First-principles data

SrCu3Ga2 in Cmcm, (110) surface; BEEF-vdW, on RPBE's structures (remark: relaxed again to a volume 8% larger than its try's); BEEF-vdW-computed energy of adsorption for OH: -1.34 eV; E$_{ads}$(Cl) from BEEF-vdW: -2.33 eV; BEEF-vdW adsorption energy of Cl relative to that of OH: -0.99 eV
LaMn$_4$Si$_2$ in Cmmm; r²SCAN; elongation of the crystal's equilibrium form: 1; Wulff shape flatness: 1.084; ⟨γ⟩_Wulff: 1.39 J/m2; E$_f$ of a 5 nm nanoparticle: -0.216 eV atom⁻¹; sphericity (Wulff construction): 0.96
LiBC$_4$N$_4$ in P$\bar{4}$3m; r²SCAN+rVV10; heat of formation: -0.02 eV atom⁻¹
Nb$_2$AuAl$_3$ in P6$_3$/mmc, (20$\bar{2}$1) face; RPBE; RPBE molecular adsorption energy of H$_2$: -0.36 eV
CsTaWO6 in Imma; r²SCAN; heat of formation: -2.73 eV atom⁻¹
HoTlIn in Cmmm, (010) face; r²SCAN; E$_{vac}$ − E$_F$: 3.84 eV
LaCu$_3$Al$_2$ in Cmmm; r²SCAN; bulk modulus B$_0$: 102 GPa
Ca$_5$Pb$_2$HgBr$_{16}$ in Cm; HSEsol; total magnetic moment per atom: 0.00 μB/atom
Ca$_2$CoSbO$_6$ in P2$_1$/c; r²SCAN+U; cell volume per atom: 11.6 Å3/atom
GeW$_2$O$_8$ in P2/c; HSE; total magnetic moment per atom: 0.00 μB/atom
Ti(CO$_3$)$_2$ in Pa$\bar{3}$; r²SCAN+rVV10; heat of formation: -2.01 eV atom⁻¹
wolframite-type ScNbO4 in P2/c; r²SCAN; total magnetic moment per atom: 0.00 μB/atom
GeSi$_2$S$_6$ in C2/c, (11$\bar{1}$) face; r²SCAN; VBM depth below vacuum: 6.30 eV
La$_6$Fe$_9$Al$_4$As in I4/mcm, (001) face; r²SCAN (remark: on the La side of (001), next to La); r2SCAN N$_2$* dissociation barrier: 1.06 eV
Dy$_6$MoO$_{12}$ in R$\bar{3}$; HSE; cell volume per atom: 13.4 Å3/atom
Ag$_2$P$_3$O$_9$ in P6$_3$/mcm; r²SCAN; elongation of the crystal's equilibrium form: 1.23; Wulff shape flatness: 1; area fraction of the dominant facet family in the Wulff shape: 52 %; ⟨γ⟩_Wulff: 0.356 J/m2; E$_f$ of a 5 nm nanoparticle: -1.726 eV atom⁻¹; sphericity (Wulff construction): 0.92
HgAl2S4 in Fd-3m; TASK; theoretical E$_g$^dir − E$_g$ (TASK): 0.00 eV
RbErS$_2$ in R$\bar{3}$m, (10$\bar{1}$4) face; the study of adsorption in HSE06+D4 (starting from r²SCAN+rVV10's structures); CO adsorption energy (HSE06+D4): -0.49 eV
Cs$_2$TeO$_4$ in Pnma, (013) face; r²SCAN+rVV10; surface energy per unit area: 0.32 J/m2
La$_3$SbN$_2$ in Pmmn; r²SCAN; theoretical E$_g$: 0.14 eV
BaTe$_2$ in I4/mcm; optB88-vdW; cell volume per atom: 38.9 Å3/atom
Mn5Co6Al in P-3m1; r²SCAN (remark: the magnetic order is undecided); maximum on-site magnetic moment: 2.97 μ_B; net magnetization: 1.70 T; abs(P(E$_F$)): 97 %; energy advantage of parallel spin alignment over the best alternative arrangement: 3 meV per magnetic atom
Mo$_5$Ge$_3$ in I4/mcm, (101) face; r²SCAN; surface energy per unit area: 1.83 J/m2
Ta$_3$Al in Cmcm; r²SCAN; cell volume per atom: 17.3 Å3/atom